PET-OMat-S (machine-learned potential) predicts that Ca3Ag3PSb2 in P-6 has a formation energy of -0.70 eV per atom. DFT (LDA) predicts that the (100) surface plane of orthorhombic Co₂NiSi₆ in Immm, no. 71 (5.7 Å slab) has a density of states within about 0.2 eV of the Fermi level of 0.504 states/eV per atom. DFT-HSE06 predicts that an ultrathin sheet of Mo₃SeS₅ has a calculated band gap of 2.28 eV. DFT-PBE gives a (11-20) film of CaMgSi (about 9 Å thick (on the ordered crystal's own axes), with Cd for the outermost Mg) a work function of 3.98 eV. vdW-DF predicts that the (110) surface of alpha-WB in I41/amd (6.6 Å film) has a work function of 4.62 eV. DFT-PBE gives tetragonal LaScAs₂O₈ in I-4m2, no. 119 a transverse speed of sound in a polycrystal of 2.913 km/s and an elastic Debye temperature of 406.0 K. revPBE predicts that neutral V_Ta (site 1 of 2) in orthorhombic ordered TaW₀.₅Mo₀.₅C₂ in Amm2, no. 38 (24-site supercell, all Δμ = 0 relative to the elemental phases) (remark: doubtful: it includes the strain energy of another functional's geometry) has a formation energy of 4.46 eV. RPBE predicts that the (001) surface of rock-salt InP in Fm-3m (10.9 Å film) has a density of states within about 0.2 eV of the Fermi level of 0.464 states/eV per atom.